First-principles data

## CaMgZn<sub>4</sub>As<sub>4</sub> [P2/m]
r²SCAN results
calculated smallest direct gap: 0.641 eV

## Cu12Sn3Sb [Pmm2], -0.75% biaxial strain in the (001) plane
PET-OMat-S (machine-learned potential) results
energy relative to the unstrained cell: 0.568 meV/atom
mean in-plane stress, positive in tension: -0.831 GPa